Simulation summary

P on Si's site near the interface of SiO2 on Si0.75Ge0.25(001) strained to Si, 3.5 Å into the Si0.75Ge0.25 from interface 1 / HISS (remark: one site in one model; shallow levels aren't counted) / stable charge state across the Si$_{0.75}$Ge$_{0.25}$ band gap: 1 e
interstitial Ge atom close to the interface of HfO$_{2}$/SiO$_{2}$ with Si$_{0.75}$Ge$_{0.25}$(001) pseudomorphically strained to Si, 2.3 Å into the amorphous SiO2 from interface 4, the lower (001) face of Si0.75Ge0.25 against SiO2, bonded to 3 O at charge +2, bonded to 1 H + 1 O + 1 Si at charge 0 / HISS (remark: one site in one model; shallow levels aren't counted; the defect moves or rebonds away from this site) / stable charge state across the Si$_{0.75}$Ge$_{0.25}$ band gap: 0.00 e